Calculated properties

bare W(110), reaction HfCp(NMe2)3 → C11H22HfN3* + H* (by C-H scission; HfCp(NMe2)3 = (cyclopentadienyl)tris(dimethylamido)hafnium) at a full inhibitor layer of aniline (bound by aniline → C6H6N* + ½ H2; 2.7 per nm²), less one molecule per cell,, 1.48 nm² cell by r2SCAN+rVV10 (remark: not checked against measurements; an unconfirmed saddle; its electronic state is in doubt) => activation energy from the adsorbed state 0.13 eV
a-HfO2 slab with 6.7 surface OH per nm², reaction O-[C6H12BO2]* + HfCl4 → O-HfCl3* + [C6H12BO2]Cl at a full inhibitor layer of pinacolborane (bound by HBpin + H* → BC6H12O2* + H2; 3.3 per nm²), 1.19 nm² cell, gas at 10 Pa by transition-state theory on optB88-vdW//r2SCAN+rVV10 (remark: not checked against measurements; a surface atom is drawn up, over an unknown barrier; an unconfirmed saddle; includes a rearrangement of the surface; one patch of a glass that a learned potential made; other bonds change too; the top may be a constrained point on the way into the layer; with estimated vibrations) => activation energy for reaction out of the adsorbed state from the Arrhenius equation at 250 °C 1.50 eV, base-10 logarithm of the unimolecular rate constant from the adsorbed state in s⁻¹ at 250 °C -3.1, log10 of the back-reaction rate constant in s⁻¹ at 250 °C 2.1, log10 of the reaction probability per impingement at T = 250 °C -15.0
bare ruthenium(0001), RuO4 adsorbed on a full inhibitor layer of (dimethylamino)dimethyl(octyl)silane (bound by SiMe2(nOct)(NMe2) → SiC12H28N* + ½ H2; 1.9 per nm²), less one molecule per cell,, 1.57 nm² cell by transition-state theory on optB88-vdW//r2SCAN+rVV10 (remark: not checked against measurements; the reference layer relaxed to a lower form; with estimated vibrations) => Arrhenius E_des for intact molecular desorption at 250 °C 3.68 eV, log10 of the molecular desorption rate constant in s⁻¹ at 150 °C -26.1, log10 of the molecular desorption rate constant in s⁻¹ at 250 °C -17.7, log10 of the molecular desorption rate constant in s⁻¹ at 350 °C -12.1
clean (100) surface of TiN, reaction [C6H6N]* + Mo(MeCp)(CO)2(NO) → [C6H6N]Mo(MeCp)(CO)(NO)* + CO (Mo(MeCp)(CO)2(NO) = dicarbonyl(methylcyclopentadienyl)(nitrosyl)molybdenum) at a full inhibitor layer of aniline (bound by aniline → C6H6N* + ½ H2; 4.5 per nm²), 1.78 nm² cell, gas at 10 Pa by transition-state theory on rev-vdW-DF2//r2SCAN+rVV10 (remark: not checked against measurements; from a constrained structure, not a true saddle; its electronic state is in doubt; the final products' energy is unknown; with estimated vibrations) => log10 of the site-normalized net reaction rate in s⁻¹ at 150 °C, with competing channels neglected -52.4, log10 of the site-normalized net reaction rate in s⁻¹ at 250 °C, with competing channels neglected -43.0, log10 of the site-normalized net reaction rate in s⁻¹ at 350 °C, with competing channels neglected -36.7
bare platinum(111), reaction Ru(tmm)(CO)3 → C7H5O3Ru* + H* (by C-H scission; Ru(tmm)(CO)3 = tricarbonyl(trimethylenemethane)ruthenium) at a full inhibitor layer of butylphosphonic acid (bound by BuPO3H2 → PC4H10O3* + ½ H2; 4.8 per nm²), 1.67 nm² cell, gas at 10 Pa by transition-state theory on optB88-vdW//r2SCAN+rVV10 (remark: not checked against measurements; from a constrained structure, not a true saddle; with estimated vibrations) => base-10 logarithm of the unimolecular rate constant from the adsorbed state in s⁻¹ at 250 °C -43.5
bare copper(111), reaction MoO2(acac)2 → MoO2(acac)* + acac* (MoO2(acac)2 = bis(acetylacetonato)dioxomolybdenum), 1.48 nm² cell by optB88-vdW//r2SCAN+rVV10 (remark: not checked against measurements) => reaction energy with the products still adsorbed and the surface annealed, referenced to the separated reactants -1.01 eV
a-SiO2 slab with 4.1 surface OH per nm², reaction C6H15Si* + H2 → C6H16Si + H* at a full inhibitor layer of butyl(dimethylamino)dimethylsilane (bound by SiMe2(nBu)(NMe2) + H* → SiC6H15* + C2H7N; 2.1 per nm²), 1.45 nm² cell, gas at 10 Pa by transition-state theory on ωB97M-V//r2SCAN+rVV10 (remark: r2SCAN+rVV10 missed its lab check on layers' densities and losses; one patch of a glass that a learned potential made; the slab has a lower form) => log10 of the site-normalized net reaction rate in s⁻¹ at 150 °C, with competing channels neglected -29.8, log10 of the site-normalized net reaction rate in s⁻¹ at 250 °C, with competing channels neglected -23.7, log10 of the site-normalized net reaction rate in s⁻¹ at 350 °C, with competing channels neglected -19.5, log10 of the site-normalized net reaction rate in s⁻¹ at 450 °C, with competing channels neglected -16.5
Si-H/NH-terminated β-Si3N4(0001) (6.0 and 6.0 nm⁻², respectively), reaction Si-H* + HfCp(NMe2)3 → Si-NMe2* + HfH(C5H5)(NMe2)2 (HfCp(NMe2)3 = (cyclopentadienyl)tris(dimethylamido)hafnium), 1.50 nm² cell by r2SCAN+rVV10 => length of the new Si-N bond in the product 1.72 angstrom